[r2SCAN meta-GGA] interstitial H in amorphous In-Ga oxide (In:Ga = 1:1), charge +1, as a hydroxyl whose O is bonded to Ga at 2.15 Å, In at 2.16 Å, In at 2.35 Å, with the next O 2.12 Å from H (remark: a learned potential made the glass; this method's wavenumbers just missed their lab check): O-H stretching mode frequency (harmonic) = 3501 cm⁻¹, O-H bond length = 0.979 Å, QTAIM charge of H = 0.61 e
[r2SCAN meta-GGA] cation–anion codoped Pca2₁ HfO2 (La on 12.5% of cation sites, F on 6.25% of anion sites), zero external stress, random alloy modelled by one Hf28La4O60F4 SQS (remark: not checked against measurements): a-axis lattice constant = 5.320 Å, cell parameter b = 5.110 Å, c-axis lattice parameter = 5.170 Å
[RPBE//rev-vdW-DF2] the reaction HF* → F* + H* on Mo(110) precovered with 10.7 F per nm², 1.12 nm² cell (remark: an adsorbed state may be short-lived; the layer has a lower arrangement that the search missed; the layer rearranges into a higher form than its reference, and a lower one may exist): activation barrier relative to the adsorbed reactant = 0.49 eV
[r2SCAN-D4//ωB97X-D3(BJ)] gas-phase dissociative electron attachment e⁻ + Mg(OH)(OMe) → Mg(OMe) + OH⁻ (remark: not checked against measurements): thermodynamic threshold energy at 0 K = 2.82 eV
[DD-RSH-CAM] Pb2ZrTiO6 (R3m), interstitial P (remark: a lower state may be missing; the guest may have taken a host atom's site; this method missed its lab check): transition level (3+/3−) above E_v = 3.26 eV, transition level (3+/3−) below E_c = 1.12 eV
[transition-state theory on ωB97M-V//r2SCAN+rVV10] a-SiO2 slab with 4.1 surface OH per nm², acetylacetone (enol) adsorbed, 1.45 nm² periodic slab model (remark: not checked against measurements; one patch of a glass that a learned potential made; the slab has a lower form): Arrhenius activation energy of molecular desorption at 250 °C = 1.05 eV, base-10 logarithm of the rate constant for desorption of the intact molecule in s⁻¹ at 150 °C = 5.5, base-10 logarithm of the rate constant for desorption of the intact molecule in s⁻¹ at 250 °C = 7.9, base-10 logarithm of the rate constant for desorption of the intact molecule in s⁻¹ at 350 °C = 9.6, base-10 logarithm of the rate constant for desorption of the intact molecule in s⁻¹ at 450 °C = 10.7
[r2SCAN ΔSCF on r2SCAN+rVV10 geometries] clean RuAl(110), F atom (bonded to Si; one of 2 alike) of intact adsorbed SiF2, adsorption density 1.00 nm⁻² (remark: its lab check passed, but had no case like this): F 1s core-level binding energy relative to E_F (calibrated against one experimental peak) = 684.93 eV
[RPBE on r2SCAN geometries] Si atom dissolved interstitially in amorphous Ru37Ta37N26, largest-void insertion with ionic relaxation, mean of the per-site values (remark: the same calculation in r2SCAN missed its lab check; a learned potential made the glass; other atoms move most in some hops; single hops understate the barrier to diffusion): lowest single-hop migration barrier = 0.97 eV, saddle-point solution energy of the lowest-barrier hop vs. bulk Si = 1.51 eV
[r2SCAN ΔSCF on r2SCAN+rVV10 geometries] bare Rh(111), C atom (bonded to 2 H, C and S) of intact adsorbed EtSH, coverage 1.01 per nm² (remark: its lab check passed, but had no case like this; at best metastable, as a reacted form is lower): C 1s core-level binding energy relative to E_F (calibrated against one experimental peak) = 285.04 eV
[ωB97M-V/SMD//B3LYP-D4 with 12 explicit outer waters plus a DLPNO-CCSD(T) correction found without them] [AlF2(H2O)4]⁺(aq) = [AlF2(OH)(H2O)3](aq) + H⁺(aq) (remark: the same calculation in ωB97M-V/SMD missed its lab check; the method's mean absolute error on like measurements is 1.9 log units): acid dissociation exponent at 25 °C = 6.9
[transition-state theory on ωB97M-V//PBE0-D3(BJ)] gas-phase reaction Nb(OEt)5 + HF → NbF(OEt)4 + EtOH (remark: not checked against measurements; the reactants first form a complex; a lower saddle may have been missed; the barrier from the reactants' complex may be much higher): log10 of the pseudo-first-order rate coefficient (s⁻¹) at 200 °C under 100 Pa of the co-reactant = 5.5, log10 of the pseudo-first-order rate coefficient (s⁻¹) at 300 °C under 100 Pa of the co-reactant = 4.9, log10 of the pseudo-first-order rate coefficient (s⁻¹) at 400 °C under 100 Pa of the co-reactant = 4.5
[r2SCAN+rVV10//rev-vdW-DF2] gaseous Zr2Cl8 in the saturated vapor over solid ZrCl4, crystallizing as chains in P2/c, with Z = 2 for the primitive cell (remark: the same calculation in rev-vdW-DF2 missed its lab check on differences between like compounds; melting and decomposition are ignored): mole fraction at the temperature giving a vapor pressure of 1 Torr = 5.9e-05